Relaxed structures from a DFT study of SiH3Cl adsorbed on Si-terminated Mo3Si(110) precovered with 3.7 N(CH3)2 per nm²

They can include metastable forms and reference structures, such as a clean host or a free molecule. Learned potentials proposed many of the starting structures, and made any amorphous part.

A slab (C10ClH33Mo48N5Si25), relaxed in rev-vdW-DF2 with the first 32 atoms held:
122
Lattice="11.9807 0 0 -3.9936 11.2955 0 0 0 27.5" pbc="T T F"
Si 5.99 0 6
Si 9.984 1.412 6
Si 1.997 2.824 6
Si 5.99 4.236 6
Si -1.997 5.648 6
Si 1.997 7.06 6
Si 5.99 8.472 6
Si -1.997 9.884 6
Mo 0.499 0.706 6.865
Mo 3.494 0.706 6.865
Mo -0.499 3.53 6.865
Mo 8.486 3.53 6.865
Mo 4.493 6.354 6.865
Mo 7.488 6.354 6.865
Mo 0.499 9.178 6.865
Mo 3.494 9.178 6.865
Mo 7.987 0.706 7.729
Mo 5.99 2.118 7.729
Mo 3.994 3.53 7.729
Mo 1.997 4.942 7.729
Mo 0 6.354 7.729
Mo -1.997 7.766 7.729
Mo 7.987 9.178 7.729
Mo 5.99 10.589 7.729
Mo 1.498 2.118 8.594
Mo 10.483 2.118 8.594
Mo 6.489 4.942 8.594
Mo 9.485 4.942 8.594
Mo 2.496 7.766 8.594
Mo 5.491 7.766 8.594
Mo -1.498 10.589 8.594
Mo 1.498 10.589 8.594
Si 3.988 1.391 9.438
Si 7.98 2.834 9.414
Si 0.013 4.245 9.426
Si 3.996 5.663 9.433
Si 0.019 8.477 9.431
Si 7.988 11.288 9.42
Si 7.991 7.08 9.451
Si 3.983 9.878 9.492
Mo 9.428 0.646 10.321
Mo 6.523 0.781 10.34
Mo 5.404 3.462 10.285
Mo 2.585 3.576 10.298
Mo -1.445 6.449 10.292
Mo -2.54 9.117 10.345
Mo 6.513 9.24 10.345
Mo 1.495 6.263 10.355
Mo -0.019 2.117 11.096
Mo 10 3.554 11.104
Mo 8.004 4.985 11.118
Mo 5.966 6.365 11.129
Mo 2.002 0.683 11.155
Mo 3.969 7.759 11.239
Mo 1.986 9.142 11.177
Mo -0.012 10.564 11.15
Mo 7.606 2.265 11.97
Mo 0.417 4.839 12.031
Mo -0.444 7.822 12.049
Mo 7.531 10.734 11.996
Mo 8.407 7.705 12.134
Mo 4.417 2.016 12.24
Mo 3.597 4.978 12.187
Mo 4.483 10.588 12.178
Si 1.96 2.868 12.613
Si 6.02 4.158 12.587
Si 5.952 0.029 12.707
Si -1.959 5.745 12.666
Si 9.989 1.441 12.835
Si 5.985 8.546 12.781
Si -2.027 9.878 12.831
Si 1.945 6.955 12.899
H 4.601 1.813 14.022
H 3.512 4.976 14.022
N 3.067 11.086 14.129
H 6.537 5.965 14.209
N 7.097 8.004 14.157
Si 3.972 3.421 14.308
H 7.401 1.883 14.359
H 2.503 9.088 14.447
N 10.331 1.988 14.489
N -1.589 10.007 14.535
H 2.25 0.802 14.621
H 8.837 3.48 14.553
H 7.548 10.016 14.649
H -0.014 0.688 14.682
N 1.983 6.904 14.684
H 4.02 7.431 14.839
H -1.308 7.934 14.774
H 0.054 6.06 14.866
C 6.884 6.748 14.89
C 7.348 0.959 14.966
H 0.364 2.388 15.039
H 10.473 4.054 14.954
C 2.844 9.951 15.021
C -0.419 1.602 15.14
C 9.771 3.194 15.057
C 7.391 9.051 15.148
C -1.387 11.258 15.229
H 2.873 3.109 15.277
H 7.833 6.418 15.348
C -1.042 8.882 15.27
H 0.062 8.934 15.346
H 3.682 0.137 15.445
C 0.988 6.155 15.436
C 3.216 6.995 15.448
H 8.314 0.832 15.477
H 3.782 9.71 15.546
H 6.541 1.113 15.705
H 1.349 5.133 15.677
H 6.136 6.877 15.691
H 8.301 8.797 15.712
Cl 5.477 3.819 15.805
H 3.553 5.998 15.792
H 2.073 10.192 15.78
H 6.546 9.154 15.856
H 9.563 3.059 16.136
H 11.402 1.418 16.221
H -1.924 11.264 16.2
H -1.447 8.852 16.303
H 0.765 6.664 16.393
H 3.072 7.615 16.354

A slab (C10ClH33Mo48N5Si25), relaxed in rev-vdW-DF2 with the first 32 atoms held:
122
Lattice="11.9807 0 0 -3.9936 11.2955 0 0 0 27.5" pbc="T T F"
Si 5.99 0 6
Si 9.984 1.412 6
Si 1.997 2.824 6
Si 5.99 4.236 6
Si -1.997 5.648 6
Si 1.997 7.06 6
Si 5.99 8.472 6
Si -1.997 9.884 6
Mo 0.499 0.706 6.865
Mo 3.494 0.706 6.865
Mo -0.499 3.53 6.865
Mo 8.486 3.53 6.865
Mo 4.493 6.354 6.865
Mo 7.488 6.354 6.865
Mo 0.499 9.178 6.865
Mo 3.494 9.178 6.865
Mo 7.987 0.706 7.729
Mo 5.99 2.118 7.729
Mo 3.994 3.53 7.729
Mo 1.997 4.942 7.729
Mo 0 6.354 7.729
Mo -1.997 7.766 7.729
Mo 7.987 9.178 7.729
Mo 5.99 10.589 7.729
Mo 1.498 2.118 8.594
Mo 10.483 2.118 8.594
Mo 6.489 4.942 8.594
Mo 9.485 4.942 8.594
Mo 2.496 7.766 8.594
Mo 5.491 7.766 8.594
Mo -1.498 10.589 8.594
Mo 1.498 10.589 8.594
Si 3.983 1.394 9.428
Si 7.979 2.826 9.437
Si 0 4.232 9.419
Si 3.996 5.667 9.449
Si 7.986 7.061 9.431
Si 3.984 9.884 9.44
Si -3.985 11.277 9.427
Si 0.019 8.468 9.462
Mo 9.433 0.639 10.313
Mo 6.501 0.788 10.343
Mo 5.397 3.475 10.273
Mo 2.577 3.591 10.302
Mo 1.472 6.26 10.348
Mo -1.454 6.435 10.341
Mo -2.52 9.079 10.313
Mo 6.545 9.222 10.336
Mo 2.006 0.682 11.136
Mo -0.038 2.084 11.106
Mo 9.978 3.523 11.137
Mo 7.999 4.956 11.105
Mo 5.991 6.384 11.171
Mo 4.016 7.797 11.172
Mo 2.018 9.202 11.169
Mo 0.035 10.59 11.192
Mo 7.555 2.194 12.026
Mo 0.36 4.769 11.981
Mo 4.448 10.567 12.039
Mo 7.544 10.643 12.018
Mo 8.386 7.654 12.12
Mo -0.387 7.84 12.088
Mo 4.387 2.047 12.167
Mo 3.578 5.012 12.248
Si 1.941 2.863 12.605
Si 5.999 4.159 12.58
Si 2.037 7.015 12.731
Si -2.043 9.795 12.671
Si 9.965 1.322 12.845
Si -1.981 5.706 12.777
Si 6.035 0.109 12.912
Si 6.019 8.529 12.863
H 4.478 2.015 13.984
H 3.362 5.159 14.038
N 9.03 6.598 14.123
H 7.497 5.139 14.215
Si 3.873 3.522 14.294
N 1.078 7.193 14.255
H 0.584 5.121 14.443
N 10.246 1.754 14.535
H 0.161 0.841 14.647
H 4.087 7.242 14.606
N 5.659 8.633 14.593
H 1.635 9.197 14.589
N 5.941 0.025 14.676
H 8.412 2.777 14.727
H -1.34 7.864 14.668
C 7.956 5.902 14.85
H -0.156 11.213 14.818
H 8.039 0.034 14.913
H 7.201 10.029 14.906
H 9.858 3.789 15.004
C -0.427 1.629 15.144
H 0.162 2.571 15.064
C 0.847 5.995 15.066
H 7.18 6.621 15.147
C -2.236 7.42 15.114
C 9.431 2.772 15.157
C 1.289 8.325 15.152
H 2.776 3.183 15.257
C 4.739 7.775 15.311
C 7.122 0.046 15.521
C 4.717 0.111 15.45
H -2.889 8.238 15.461
C 6.446 9.469 15.48
H 1.756 5.735 15.642
H 0.346 8.575 15.666
Cl 5.388 3.926 15.779
H 8.353 5.411 15.756
H 0.025 6.166 15.777
H 4.603 1.108 15.921
H 5.267 7.016 15.922
H 2.032 8.077 15.932
H -1.956 6.806 15.989
H 4.115 8.373 15.998
H 5.81 10.2 16.014
H 7.139 0.955 16.154
H 11.459 1.377 16.217
H 9.344 2.596 16.245
H 6.971 8.859 16.242
H 3.144 10.464 16.199
H 0.734 10.668 16.272

A slab (C10ClH33Mo48N5Si25), relaxed in rev-vdW-DF2 with the first 32 atoms held:
122
Lattice="11.9807 0 0 -3.9936 11.2955 0 0 0 27.5" pbc="T T F"
Si 5.99 0 6
Si 9.984 1.412 6
Si 1.997 2.824 6
Si 5.99 4.236 6
Si -1.997 5.648 6
Si 1.997 7.06 6
Si 5.99 8.472 6
Si -1.997 9.884 6
Mo 0.499 0.706 6.865
Mo 3.494 0.706 6.865
Mo -0.499 3.53 6.865
Mo 8.486 3.53 6.865
Mo 4.493 6.354 6.865
Mo 7.488 6.354 6.865
Mo 0.499 9.178 6.865
Mo 3.494 9.178 6.865
Mo 7.987 0.706 7.729
Mo 5.99 2.118 7.729
Mo 3.994 3.53 7.729
Mo 1.997 4.942 7.729
Mo 0 6.354 7.729
Mo -1.997 7.766 7.729
Mo 7.987 9.178 7.729
Mo 5.99 10.589 7.729
Mo 1.498 2.118 8.594
Mo 10.483 2.118 8.594
Mo 6.489 4.942 8.594
Mo 9.485 4.942 8.594
Mo 2.496 7.766 8.594
Mo 5.491 7.766 8.594
Mo -1.498 10.589 8.594
Mo 1.498 10.589 8.594
Si 3.984 1.397 9.43
Si 0.005 4.248 9.437
Si 4.004 5.668 9.437
Si 7.978 7.059 9.436
Si 3.985 9.87 9.447
Si 7.985 11.285 9.435
Si 7.98 2.829 9.453
Si 0.002 8.471 9.455
Mo 9.43 0.633 10.313
Mo 6.498 0.782 10.339
Mo 5.415 3.46 10.287
Mo 2.583 3.602 10.283
Mo 1.483 6.284 10.349
Mo -1.469 6.426 10.344
Mo -2.564 9.105 10.31
Mo 6.553 9.24 10.344
Mo 2.007 0.703 11.14
Mo -0.015 2.13 11.09
Mo 9.986 3.543 11.148
Mo 5.979 6.355 11.125
Mo 8.015 4.96 11.153
Mo 3.989 7.769 11.196
Mo 1.989 9.168 11.158
Mo 0.007 10.576 11.161
Mo 0.444 4.907 12.041
Mo 4.417 10.527 12.015
Mo 7.538 2.137 12.058
Mo 8.401 7.632 12.116
Mo -0.481 7.788 12.072
Mo 7.575 10.748 12.071
Mo 4.392 2.037 12.193
Mo 3.6 5.014 12.192
Si 1.967 2.904 12.569
Si 6.017 4.133 12.601
Si 9.969 1.399 12.734
Si -2.056 9.801 12.664
Si 6.024 8.567 12.757
Si 5.985 0.019 12.868
Si -1.992 5.668 12.893
Si 1.983 7.035 12.878
H 4.439 1.934 14.03
H 3.471 5.085 14.014
N 7.141 7.92 14.1
N 10.754 0.739 14.243
H 6.02 6.127 14.175
H 0.505 1.952 14.259
Si 3.868 3.485 14.3
H 8.969 3.388 14.366
H 0.403 9.44 14.44
H 3.444 8.941 14.514
N 9.901 5.257 14.616
N 2.13 7.302 14.621
N 1.829 10.982 14.594
H 7.908 9.812 14.674
C 6.723 6.69 14.796
H 5.07 10.848 14.75
C -0.129 1.398 14.959
H 7.593 6.054 15.003
H 7.111 1.269 15.112
H 0.973 5.6 15.071
C 7.726 8.821 15.107
C 0.702 10.242 15.128
C 9.822 0.185 15.238
H 2.724 3.168 15.216
C 9.284 4.069 15.17
H -1.167 7.061 15.213
C 3.193 8.111 15.186
H -0.176 10.905 15.296
H 4.106 7.505 15.368
H 0.494 0.643 15.472
H 8.69 8.418 15.454
C 6.394 0.58 15.583
C 1.697 6.277 15.551
H -0.51 2.102 15.72
C -1.658 6.18 15.654
H 6.222 6.938 15.748
H 9.306 1 15.777
H 9.989 3.536 15.836
Cl 5.309 3.941 15.835
H 8.387 4.312 15.774
H 2.55 5.666 15.912
H 7.05 8.906 15.975
H 6.373 10.879 15.979
H 5.614 1.193 16.071
H 0.969 9.784 16.098
H 2.878 8.535 16.157
H -0.95 5.694 16.348
H 9.46 6.521 16.26
H 6.915 0.006 16.375
H 1.224 6.737 16.439

A slab (C10ClH33Mo48N5Si25), relaxed in rev-vdW-DF2 with the first 32 atoms held:
122
Lattice="11.9807 0 0 -3.9936 11.2955 0 0 0 27.5" pbc="T T F"
Si 5.99 0 6
Si 9.984 1.412 6
Si 1.997 2.824 6
Si 5.99 4.236 6
Si -1.997 5.648 6
Si 1.997 7.06 6
Si 5.99 8.472 6
Si -1.997 9.884 6
Mo 0.499 0.706 6.865
Mo 3.494 0.706 6.865
Mo -0.499 3.53 6.865
Mo 8.486 3.53 6.865
Mo 4.493 6.354 6.865
Mo 7.488 6.354 6.865
Mo 0.499 9.178 6.865
Mo 3.494 9.178 6.865
Mo 7.987 0.706 7.729
Mo 5.99 2.118 7.729
Mo 3.994 3.53 7.729
Mo 1.997 4.942 7.729
Mo 0 6.354 7.729
Mo -1.997 7.766 7.729
Mo 7.987 9.178 7.729
Mo 5.99 10.589 7.729
Mo 1.498 2.118 8.594
Mo 10.483 2.118 8.594
Mo 6.489 4.942 8.594
Mo 9.485 4.942 8.594
Mo 2.496 7.766 8.594
Mo 5.491 7.766 8.594
Mo -1.498 10.589 8.594
Mo 1.498 10.589 8.594
Si 0.01 0.008 9.439
Si 3.986 1.406 9.435
Si 4.003 5.662 9.438
Si -0.004 8.472 9.443
Si 3.996 9.872 9.441
Si 7.995 2.83 9.451
Si -0.004 4.246 9.45
Si 7.987 7.048 9.451
Mo 9.451 0.629 10.329
Mo 6.53 0.772 10.315
Mo 5.434 3.474 10.316
Mo 2.564 3.618 10.293
Mo 1.47 6.293 10.349
Mo -1.46 6.431 10.326
Mo -2.578 9.104 10.315
Mo 6.574 9.25 10.3
Mo 1.99 0.703 11.148
Mo 0.011 2.142 11.12
Mo 5.997 6.365 11.125
Mo -0.008 10.559 11.133
Mo 9.991 3.535 11.177
Mo 7.976 4.943 11.178
Mo 3.98 7.76 11.158
Mo 1.983 9.164 11.155
Mo 4.427 2.009 12.009
Mo 7.531 2.166 12.037
Mo 4.396 10.516 12.015
Mo 0.489 4.931 12.08
Mo 3.572 5.071 12.112
Mo -0.462 7.804 12.068
Mo 7.566 10.735 12.135
Mo 8.429 7.673 12.204
Si 2.07 2.927 12.643
Si 6.044 8.587 12.638
Si 5.946 4.148 12.74
Si -2.071 9.81 12.67
Si 5.97 0.035 12.787
Si 9.941 1.385 12.754
Si -1.981 5.639 12.777
Si 2.009 7.052 12.907
N 10.82 0.537 14.149
N 4.889 4.762 14.134
H 5.85 6.649 14.227
H 8.389 7.534 14.2
H 0.408 1.957 14.265
H 3.007 9.361 14.319
H -0.349 10.549 14.386
N 5.433 0.361 14.456
H 4.259 2.797 14.642
H 8.519 3.659 14.628
H 7.612 5.194 14.595
N 9.704 5.421 14.65
N 2.221 7.441 14.629
H 5.134 10.631 14.605
C -0.095 1.222 14.905
H 7.12 1.549 14.893
H -0.199 5.19 14.918
C 5.237 5.995 14.861
C 8.484 4.69 15.023
H -0.977 7.523 15.002
H -1.148 3.692 15.107
C 4.4 3.779 15.116
H 4.324 6.538 15.128
C 2.823 8.654 15.138
C 0.282 11.071 15.115
C 6.005 11.074 15.111
H 0.644 0.489 15.259
C -1.133 4.772 15.311
H 1.659 5.532 15.298
Si -2.436 7.335 15.256
C 6.359 0.947 15.415
H 3.433 4.103 15.532
H 3.665 0.56 15.601
H 3.794 8.451 15.639
H 6.603 10.264 15.557
C 1.842 6.539 15.698
H -0.523 1.738 15.784
H 5.8 5.759 15.782
H 9.638 0.449 15.914
H 5.124 3.682 15.945
H 2.167 9.137 15.885
H 0.57 10.347 15.899
H 6.88 0.166 16.003
Cl -2.695 9.427 15.975
H 5.819 1.593 16.126
H 8.39 4.662 16.122
H 0.934 6.887 16.23
H -1.179 4.938 16.403
H 2.65 6.461 16.45
H 9.058 6.805 16.569

A slab (C10ClH33Mo48N5Si25), relaxed in rev-vdW-DF2 with the first 32 atoms held:
122
Lattice="11.9807 0 0 -3.9936 11.2955 0 0 0 27.5" pbc="T T F"
Si 5.99 0 6
Si 9.984 1.412 6
Si 1.997 2.824 6
Si 5.99 4.236 6
Si -1.997 5.648 6
Si 1.997 7.06 6
Si 5.99 8.472 6
Si -1.997 9.884 6
Mo 0.499 0.706 6.865
Mo 3.494 0.706 6.865
Mo -0.499 3.53 6.865
Mo 8.486 3.53 6.865
Mo 4.493 6.354 6.865
Mo 7.488 6.354 6.865
Mo 0.499 9.178 6.865
Mo 3.494 9.178 6.865
Mo 7.987 0.706 7.729
Mo 5.99 2.118 7.729
Mo 3.994 3.53 7.729
Mo 1.997 4.942 7.729
Mo 0 6.354 7.729
Mo -1.997 7.766 7.729
Mo 7.987 9.178 7.729
Mo 5.99 10.59 7.729
Mo 1.498 2.118 8.594
Mo 10.483 2.118 8.594
Mo 6.49 4.942 8.594
Mo 9.485 4.942 8.594
Mo 2.496 7.766 8.594
Mo 5.491 7.766 8.594
Mo -1.498 10.59 8.594
Mo 1.498 10.59 8.594
Si 7.993 2.831 9.422
Si -0.004 4.235 9.442
Si 3.987 5.662 9.437
Si 7.992 7.06 9.428
Si 3.982 9.87 9.438
Si 3.98 1.409 9.455
Si 0.003 8.481 9.452
Si -3.981 11.288 9.456
Mo 9.428 0.621 10.283
Mo 6.547 0.763 10.316
Mo 5.445 3.462 10.316
Mo 2.529 3.609 10.334
Mo 1.411 6.284 10.319
Mo -1.408 6.428 10.32
Mo -2.533 9.102 10.344
Mo 6.514 9.249 10.34
Mo -0.001 2.108 11.123
Mo 9.992 3.535 11.139
Mo 7.981 4.958 11.124
Mo 5.989 6.359 11.138
Mo 1.987 9.179 11.137
Mo 1.996 0.709 11.213
Mo 4.003 7.775 11.167
Mo 0.006 10.599 11.164
Mo 7.558 2.234 11.981
Mo 3.591 5.031 12.014
Mo 8.382 7.652 12.005
Mo 4.464 2.077 12.057
Mo 4.418 10.491 12.104
Mo 7.495 10.619 12.089
Mo 0.412 4.799 12.161
Mo -0.416 7.898 12.171
Si 9.919 1.325 12.632
Si 6.03 0.085 12.743
Si -1.934 5.725 12.661
Si 1.934 6.968 12.67
Si 2.066 2.874 12.764
Si 6.001 4.204 12.808
Si -2.09 9.841 12.758
Si 5.984 8.513 12.876
N 3.191 10.869 14.119
H -0.385 2.243 14.235
N 1.16 3.689 14.167
N -1.24 8.986 14.161
H 2.576 8.848 14.297
H 0.386 10.323 14.319
H 8.271 5.082 14.417
H 4.914 6.33 14.434
H 7.638 1.609 14.549
N 6.454 4.035 14.522
H 2.796 4.957 14.646
H 9.043 7.766 14.585
N 6.008 8.11 14.608
C 0.15 2.919 14.911
C 3.007 9.647 14.912
C 7.618 0.629 15.05
H 4.75 2.877 14.962
C -0.268 9.732 14.97
C 1.946 4.463 15.141
C -2.07 8.212 15.097
H 7.196 9.778 15.089
C 7.65 4.554 15.152
C 5.243 7.037 15.208
H 3.984 9.319 15.284
H 8.633 0.413 15.424
H -0.581 3.604 15.372
C 5.54 3.442 15.482
H -1.472 7.393 15.528
H 8.253 3.73 15.587
H 1.316 5.249 15.593
H 0.338 9.023 15.555
C 6.592 9.004 15.59
H 0.631 2.316 15.706
H 4.341 7.406 15.74
H -0.784 10.418 15.67
H 2.351 9.838 15.78
H 6.922 0.681 15.907
H 2.33 3.802 15.94
H -2.435 8.861 15.913
H 7.409 5.255 15.975
H 5.852 6.495 15.952
H 5.057 4.214 16.114
H 6.078 2.752 16.157
H 5.82 9.516 16.201
H 7.24 8.445 16.29
H -1.65 5.301 16.464
Si 10.088 5.182 17.925
H 9.465 3.872 18.249
Cl 8.778 6.688 18.483
H -0.626 5.364 18.681

A slab (C10ClH33Mo48N5Si25), relaxed in rev-vdW-DF2 with the first 32 atoms held:
122
Lattice="11.9807 0 0 -3.9936 11.2955 0 0 0 27.5" pbc="T T F"
Si 5.99 0 6
Si 9.984 1.412 6
Si 1.997 2.824 6
Si 5.99 4.236 6
Si -1.997 5.648 6
Si 1.997 7.06 6
Si 5.99 8.472 6
Si -1.997 9.884 6
Mo 0.499 0.706 6.865
Mo 3.494 0.706 6.865
Mo -0.499 3.53 6.865
Mo 8.486 3.53 6.865
Mo 4.493 6.354 6.865
Mo 7.488 6.354 6.865
Mo 0.499 9.178 6.865
Mo 3.494 9.178 6.865
Mo 7.987 0.706 7.729
Mo 5.99 2.118 7.729
Mo 3.994 3.53 7.729
Mo 1.997 4.942 7.729
Mo 0 6.354 7.729
Mo -1.997 7.766 7.729
Mo 7.987 9.178 7.729
Mo 5.99 10.589 7.729
Mo 1.498 2.118 8.594
Mo 10.483 2.118 8.594
Mo 6.489 4.942 8.594
Mo 9.485 4.942 8.594
Mo 2.496 7.766 8.594
Mo 5.491 7.766 8.594
Mo -1.498 10.589 8.594
Mo 1.498 10.589 8.594
Si -0.003 0.017 9.436
Si 3.996 1.408 9.421
Si 4.003 5.646 9.446
Si 0.005 8.468 9.42
Si 3.994 9.87 9.431
Si 7.99 2.831 9.452
Si -0.003 4.233 9.453
Si 7.989 7.058 9.464
Mo 9.419 0.642 10.333
Mo 6.549 0.795 10.302
Mo 5.445 3.455 10.349
Mo 2.547 3.606 10.309
Mo 1.473 6.271 10.338
Mo -1.462 6.43 10.333
Mo -2.547 9.118 10.327
Mo 6.558 9.242 10.301
Mo 1.995 0.699 11.119
Mo 5.999 6.343 11.148
Mo 2.002 9.157 11.124
Mo -0.002 10.581 11.124
Mo -0.002 2.119 11.168
Mo 9.982 3.533 11.159
Mo 7.981 4.925 11.165
Mo 3.987 7.736 11.171
Mo 4.402 1.964 12.014
Mo -0.395 7.892 11.987
Mo 4.41 10.452 12.006
Mo 0.471 4.904 12.084
Mo 3.561 5.019 12.121
Mo 8.458 7.713 12.144
Mo 7.536 10.658 12.075
Mo 7.552 2.21 12.171
Si 6.041 0.063 12.648
Si 9.975 1.355 12.723
Si 2.039 2.889 12.681
Si -1.93 5.691 12.74
Si 6.07 8.548 12.679
Si 5.966 4.172 12.765
Si -1.992 9.871 12.81
Si 1.98 7.012 12.866
N 4.798 4.646 14.147
N 9.231 6.614 14.132
N 8.924 1.775 14.181
H 7.474 5.461 14.289
H 5.304 6.696 14.306
H 9.562 3.777 14.357
H 2.873 9.282 14.42
N -1.88 10.392 14.496
H 4.452 11.027 14.534
H 4.422 2.59 14.563
N 1.889 7.441 14.597
H -0.95 7.662 14.565
H 8.06 10.909 14.629
H 0.144 9.896 14.694
C 4.934 5.877 14.937
C 8.111 6.091 14.92
H 1.195 0.968 14.958
C 9.264 2.942 15.003
C 8.55 0.679 15.087
C 4.432 3.565 15.075
H 0.799 5.707 15.08
C -1.853 7.293 15.078
C -2.944 11.168 15.091
H 3.75 0.265 15.201
C 2.573 8.567 15.199
C -0.619 10.513 15.19
H 3.951 6.161 15.333
H 7.521 6.937 15.306
H 3.423 3.74 15.485
H -2.363 8.158 15.529
H 7.581 0.898 15.568
H 8.387 3.237 15.603
C 1.366 6.511 15.578
H 10.098 2.709 15.693
H 8.473 5.498 15.78
H 5.621 5.726 15.79
H 3.485 8.259 15.752
H 9.324 0.538 15.866
H 5.161 3.512 15.907
H -1.547 6.586 15.871
H 1.915 9.09 15.919
H 2.17 6.037 16.181
H -0.716 10.182 16.244
H -3.027 10.958 16.175
H 0.696 7.032 16.288
H 1.625 3.277 17.183
H -0.346 4.568 17.837
Si 0.595 3.486 18.234
Cl -0.482 1.729 18.438
H 1.228 3.796 19.542

A slab (C10ClH33Mo48N5Si25), relaxed in rev-vdW-DF2 with the first 32 atoms held:
122
Lattice="11.9807 0 0 -3.9936 11.2955 0 0 0 27.5" pbc="T T F"
Si 5.99 0 6
Si 9.984 1.412 6
Si 1.997 2.824 6
Si 5.99 4.236 6
Si -1.997 5.648 6
Si 1.997 7.06 6
Si 5.99 8.472 6
Si -1.997 9.884 6
Mo 0.499 0.706 6.865
Mo 3.494 0.706 6.865
Mo -0.499 3.53 6.865
Mo 8.486 3.53 6.865
Mo 4.493 6.354 6.865
Mo 7.488 6.354 6.865
Mo 0.499 9.178 6.865
Mo 3.494 9.178 6.865
Mo 7.987 0.706 7.729
Mo 5.99 2.118 7.729
Mo 3.994 3.53 7.729
Mo 1.997 4.942 7.729
Mo 0 6.354 7.729
Mo -1.997 7.766 7.729
Mo 7.987 9.178 7.729
Mo 5.99 10.589 7.729
Mo 1.498 2.118 8.594
Mo 10.483 2.118 8.594
Mo 6.489 4.942 8.594
Mo 9.485 4.942 8.594
Mo 2.496 7.766 8.594
Mo 5.491 7.766 8.594
Mo -1.498 10.589 8.594
Mo 1.498 10.589 8.594
Si 0.008 0.008 9.429
Si 3.986 1.403 9.443
Si 7.989 2.838 9.437
Si 0.006 4.241 9.445
Si 4.002 5.663 9.436
Si 7.975 7.048 9.438
Si 0.005 8.468 9.45
Si 3.983 9.876 9.461
Mo 9.441 0.646 10.319
Mo 6.524 0.779 10.33
Mo 5.426 3.44 10.301
Mo 2.577 3.601 10.31
Mo 1.461 6.295 10.345
Mo -1.473 6.423 10.344
Mo -2.557 9.088 10.292
Mo 6.542 9.238 10.323
Mo 0.002 2.147 11.137
Mo 9.998 3.544 11.15
Mo 5.98 6.349 11.124
Mo -0.005 10.575 11.128
Mo 2.004 0.714 11.152
Mo 8.003 4.953 11.162
Mo 3.986 7.765 11.175
Mo 1.99 9.165 11.191
Mo 7.583 2.195 12.009
Mo 7.552 10.704 11.987
Mo 0.46 4.903 12.051
Mo 3.557 5.013 12.075
Mo 8.393 7.656 12.108
Mo -0.483 7.794 12.071
Mo 4.468 10.565 12.061
Mo 4.419 1.984 12.154
Si 5.937 4.144 12.64
Si -2.071 9.788 12.642
Si 2.063 2.909 12.678
Si 5.995 8.54 12.74
Si 6.039 0.036 12.756
Si 9.993 1.385 12.822
Si -1.998 5.681 12.883
Si 1.956 7.031 12.862
N 7.087 8.01 14.137
N 5.16 0.889 14.162
H 6.509 5.973 14.274
H -0.465 10.838 14.265
H 0.105 2.584 14.439
H 8.853 3.521 14.43
H 2.996 9.18 14.447
N 10.438 1.284 14.538
H 6.856 2.089 14.62
N 9.92 5.315 14.616
N 2.236 7.226 14.597
H 7.595 10.028 14.588
C 4.116 0.188 14.927
C 6.729 6.823 14.928
H 8.818 0.02 14.997
C 5.977 1.652 15.12
H 1.471 5.326 15.076
H -0.882 6.987 15.112
C 7.514 9.05 15.087
C -0.389 1.914 15.154
C 9.121 4.259 15.198
C 2.89 8.374 15.187
H 3.44 0.923 15.397
C 9.575 0.637 15.508
H 0.35 1.161 15.493
H 5.385 2.478 15.55
C 2.035 6.145 15.547
H 8.502 8.795 15.508
C -1.504 6.221 15.602
H 7.57 6.563 15.585
H 5.846 7.025 15.563
H 3.904 8.122 15.563
H 8.182 4.635 15.652
H 0.577 10.859 15.719
H 6.325 0.993 15.938
H 2.998 5.733 15.91
H 6.782 9.128 15.912
H -0.682 2.511 16.038
H 9.681 3.747 16
H 2.305 8.756 16.048
H 9.048 1.382 16.139
H -2.294 6.739 16.186
H 6.166 11.282 16.182
H -0.873 5.67 16.325
H 1.471 6.503 16.429
Cl 5.614 4.602 17.709
H 3.783 2.74 18.977
Si 4.695 3.835 19.399
H 3.933 4.93 20.05
H 5.747 3.317 20.309
